At the DFT (r2SCAN) level, a-Hf24.7Sr17.9O37.3N20.1 (remark: a learned potential made the glass) shows a static k value of 16.1.